Ga_Si near the interface of the SiO<sub>2</sub>-capped polar faces of GaN, 1.3 Å into the amorphous SiO2 from interface 2, the N face, (000-1), of GaN against SiO2, at a site bonded to 1 N + 3 O | TASK (remark: one site in one model; one charge is only metastable; the same calculation in HSE06 missed its lab check) | E<sub>t</sub> − E<sub>v</sub> (0/-1), GaN: -0.14 eV
P substituting for the Si of a Si dangling bond with three N back-bonds near the interface of Si<sub>3</sub>N<sub>4</sub> on the polar faces of GaN, 5.1 Å into the amorphous Si3N4 from interface 2, the N face, (000-1), of GaN against Si3N4 | HSE06 hybrid DFT (remark: one site in one model; one charge is only metastable; this method missed its lab check) | E<sub>t</sub> − E<sub>v</sub> (0/-1), GaN: 3.23 eV | E<sub>t</sub> − E<sub>v</sub> (-1/-2), GaN: 3.54 eV
O interstitial defect near the Al<sub>2</sub>SiO<sub>5</sub>–GaN(0001) interface, 0.0 Å into the amorphous Al2SiO5 from interface 2, the N face, (000-1), of GaN against Al2SiO5, bonded to 1 Al + 3 Ga at charge +2, bonded to 1 Ga + 2 Si at charge -2 | HISS (remark: one site in one model; a metastable level in HSE06; its depth differs with its charge; the same calculation in HSE06 missed its lab check) | E<sub>t</sub> − E<sub>v</sub> (+1/0), GaN: 0.53 eV
Ca_Ga defect near the Al<sub>2</sub>O<sub>3</sub>-on-GaN(0001) interface, 3.3 Å into the GaN from interface 1, the Ga face, (0001), of GaN against Al2O3 | HISS (remark: one site in one model; a metastable level in HSE06; involves a charge at which the stack's own anions bond to each other; the same calculation in HSE06 missed its lab check) | E<sub>t</sub> − E<sub>v</sub> (+1/0), GaN: 1.15 eV
V_Ga near the interface of pseudomorphic Al<sub>0.25</sub>Ga<sub>0.75</sub>N on GaN(0001), 6.1 Å into the Al0.25Ga0.75N from interface 2, the N face, (000-1), of GaN against Al0.25Ga0.75N, at a site bonded to 4 N | HISS (remark: one site in one model; the defect moves or rebonds away from this site; includes a wider rearrangement of the stack; not converged with the cell's size; the same calculation in HSE06 missed its lab check) | E<sub>t</sub> − E<sub>v</sub> (+4/+3), GaN: 0.40 eV | E<sub>t</sub> − E<sub>v</sub> (+3/0), GaN: 0.96 eV
V_Ga near the interface of pseudomorphic Al<sub>0.5</sub>Ga<sub>0.5</sub>N on GaN(0001), 6.2 Å into the GaN from interface 1, the Ga face, (0001), of GaN against Al0.5Ga0.5N, at a site bonded to 4 N | TASK (remark: one site in one model; a metastable level in HSE06; a broken-symmetry spin state; the same calculation in HSE06 missed its lab check) | E<sub>t</sub> − E<sub>v</sub> (+1/0), GaN: 0.06 eV
near-interface V_N–F defect in the HfO<sub>2</sub>/GaN(0001) stack, 1.5 Å into the GaN from interface 1, the Ga face, (0001), of GaN against HfO2 | HISS (remark: one site in one model; includes a wider rearrangement of the stack; its depth differs with its charge; the same calculation in HSE06 missed its lab check) | E<sub>t</sub> − E<sub>v</sub> (+2/0), GaN: 3.03 eV